In (space group R3̄m, #166) by RPA@r2SCAN (remark: doubtful: it includes the strain energy of another functional's geometry) => energy relative to the I4/mmm structure 9.16 meV/atom
BaO₂ (space group Fm3̄m, #225) by WC (remark: doubtful: it includes the strain energy of another functional's geometry) => energy relative to the I4/mmm structure 863.8 meV/atom
Pd₂Au (space group C2/c, #15) by MS1 (remark: doubtful: it includes the strain energy of another functional's geometry) => energy relative to the I4/mmm structure 32.37 meV/atom
MoNi₃ (space group Pmmm, #47) by HSE06 hybrid DFT (remark: doubtful: it includes the strain energy of another functional's geometry) => energy relative to the I4/mmm structure 58.99 meV/atom